Computed values

| Crystal | Functional | Remark | Log10 of the backward rate constant in s⁻¹ (300 °C, per site at unit coverages) |
|---|---|---|---|
| elementary step Zn(C$_2$H$_5$)Cl* + * → Zn(C$_2$H$_5$)* + Cl* on Mo(110) | harmonic transition-state theory on rev-vdW-DF2 | this method missed its lab check on barriers; no saddle, as the path falls straight to the products; a reactant or product has no intact minimum | 3.9 |